First-principles data

When Au$_3$VSe$_4$ (space group P$\bar{4}$3m) is calculated with r2SCAN+rVV10, the E$_{form}$ is -0.2 eV/atom.

We ran mBEEF on Sn$_3$C (space group Imm2) (remark: doubtful: it includes the strain energy of another functional's geometry) and found that its E$_{form}$ is 0.6 eV/atom.

When WTaN$_2$ (space group P3m1) is calculated with PET-MAD-S 1.6 (machine-learned potential), the E$_{form}$ is -0.5 eV/atom.

We ran DFT-PBEsol on YIr$_3$B$_2$ (space group P6/mmm) and found that its E$_{form}$ is -0.7 eV/atom.

When Lu$_2$NiZnSi$_2$ (space group Pmm2) is calculated with DFT (r2SCAN), the E$_{form}$ is -0.7 eV/atom.

When CsAsN$_2$ (space group Fd$\bar{3}$m) is calculated with DFT-PBEsol, the E$_{form}$ is 0.2 eV/atom.

When Ta₂WCN₂ (space group Cm) is calculated with DFT-PBEsol, the E$_{form}$ is -0.9 eV/atom.

We ran DFT (r2SCAN) on La$_3$Y$_3$Al$_2$C$_2$ (space group Fmmm) and found that its E$_{form}$ is -0.4 eV/atom.

When In$_4$AsP$_2$Te (space group Cmmm) is calculated with MS0, the E$_{form}$ is 0.0 eV/atom.

We ran DFT (r2SCAN) on HfTi2C3 (space group P-3m1) and found that its E$_{form}$ is -0.8 eV/atom.

When AgNb$_2$B$_6$ (space group P6/mmm) is calculated with PET-OMAD-S (machine-learned potential), the E$_{form}$ is -0.3 eV/atom.

We ran hybrid DFT (HSE06) on Zr3Mo3N4 (space group R32) and found that its E$_{form}$ is -0.9 eV/atom.

When MnW$_2$Co$_3$Pt$_3$Ni$_3$ (space group P$\bar{1}$) is calculated with MACE-MPA-0 (machine-learned potential), the E$_{form}$ is -0.1 eV/atom.

We ran DFT-PBEsol on Ti$_3$RePt$_2$ (space group P4/mmm) and found that its E$_{form}$ is -0.8 eV/atom.

When Ga$_4$AlN$_4$Sb (space group R3m) is calculated with DFT (r2SCAN), the E$_{form}$ is -0.5 eV/atom.

When TaNi$_6$Cd (space group P4/mmm) is calculated with DFT-PBEsol, the E$_{form}$ is -0.2 eV/atom.

When Ge2TeSe6 (space group C2/m) is calculated with hybrid DFT (HSE06) (remark: doubtful: it includes the strain energy of another functional's geometry), the E$_{form}$ is 0.0 eV/atom.

We ran DFT (LDA) on Pb$_2$TeI$_2$ (space group R$\bar{3}$m) and found that its E$_{form}$ is -0.7 eV/atom.

When ScV$_3$O$_6$ (space group R3) is calculated with DFT (r2SCAN), the E$_{form}$ is -2.9 eV/atom.

We ran DFT-PBEsol on Co$_2$NiSi$_6$ (space group P$\bar{3}$m1) and found that its E$_{form}$ is -0.6 eV/atom.

We ran DFT (LDA) on Pb4Zn2SeTe5 (space group P3m1) (remark: doubtful: it includes the strain energy of another functional's geometry) and found that its E$_{form}$ is -0.3 eV/atom.

We ran DFT (r2SCAN) on Ba$_2$SrSc (space group P4mm) and found that its E$_{form}$ is 0.2 eV/atom.

We ran DFT-PBEsol on CaLa$_3$Al$_8$ (space group P3m1) and found that its E$_{form}$ is -0.4 eV/atom.

When Rb$_2$TeO$_3$ (space group P321) is calculated with MACE-MPA-0 (machine-learned potential), the E$_{form}$ is -1.6 eV/atom.

When Na$_2$CdSiSeTe$_3$ (space group Cm) is calculated with r2SCAN+rVV10+SOC, the E$_{form}$ is -0.6 eV/atom.

When ScIrCu$_6$ (space group Fm$\bar{3}$m) is calculated with vdW-DF-C09 (remark: doubtful: it includes the strain energy of another functional's geometry), the E$_{form}$ is 0.0 eV/atom.

When Ti$_4$Ni$_4$In$_2$SbAs (space group I$\bar{4}$) is calculated with DFT (LDA) (remark: doubtful: it includes the strain energy of another functional's geometry), the E$_{form}$ is -0.5 eV/atom.

We ran RPA@r2SCAN on VAl (space group Cmmm) and found that its E$_{form}$ is -0.2 eV/atom.

When In$_3$Ga$_2$AlAs$_6$ (space group P$\bar{4}$m2) is calculated with DFT (r2SCAN), the E$_{form}$ is -0.4 eV/atom.

We ran optB88-vdW on HfTiWSi$_6$ (space group P2) (remark: doubtful: it includes the strain energy of another functional's geometry) and found that its E$_{form}$ is -0.3 eV/atom.

When Al$_5$P$_3$AsSb (space group R3m) is calculated with DFT (r2SCAN), the E$_{form}$ is -0.6 eV/atom.

When CuAu (space group P6/mmm) is calculated with optB86b-vdW, the E$_{form}$ is 0.1 eV/atom. In the lab, CuAu (CuAu I, P4/mmm) shows a formation enthalpy of -17.9 kJ/mol (298 K).